Crystal; Space group; System; Method; Tensile surface stress averaged over directions [N/m]
AgPd₅P (100) surface; #123; terminated by half a layer of Pd₂Ag over Pd₃P; DFT-r2SCAN; 1.8
C15 Co₂Y (100) surface; -; terminated by half a layer of Y over 2 Co; DFT-r2SCAN; 1.5